First-principles data

Calculations on SnTaSe2 in C2, #5 with r²SCAN yield an electrons per atom (filled shells, Se 4p) of 4.4 and a band centre from the Fermi level (filled shells, Se 4p) of -3.71 eV.
With r²SCAN+rVV10, we obtain for Cs6H3ClF2 in C2/m, #12 an electrons per atom (filled shells, Cs 5p) of 6.0, a band centre from the valence band top (filled shells, Cs 5p) of -7.99 eV, an electrons per atom (filled shells, H 1s) of 1.6, a band centre from the valence band top (filled shells, H 1s) of -0.12 eV, an electrons per atom (filled shells, Cl 3p) of 5.8 and a band centre from the valence band top (filled shells, Cl 3p) of -2.57 eV.